Calculated properties

At the B3LYP-D4/C-PCM with no outer waters level, aqueous-phase [ReO$_{3}$(C$_{6}$H$_{5}$O$_{2}$)(H$_{2}$O)] (distorted octahedral, singlet, ligand bound by 1 phenolic O and 1 phenolic OH, protonated at coordinated phenolic O; ligand, in any protonation state: catecholate) shows a Re–O(phenolic) bond length of 1.973 Å, a bond length from Re to the ligand's phenolic OH of 2.343 Å, a shortest Re=O bond length of 1.713 Å, a longest Re–O(oxo) distance of 1.726 Å and a Re–O$_{w}$ bond distance of 2.352 Å.